DFT results

Crystal  System  Theory  Ta-O WBO (bond to leaving group)  IAO charge on the central Ta atom [e]  IAO charge q(O) of the leaving atom [e]
the second transition state in the aqueous cleavage of the Ta-O bond of TaO(OH)2-OTaO(OH)2 (a cluster model of Ta2O5) by HF  no further explicit waters, etchant at 1 mol/L, a path on which the metal first binds the new group; at this point: Ta-O breaks  ωB97M-V/SMD//B3LYP-D4  0.04  2.06  -0.79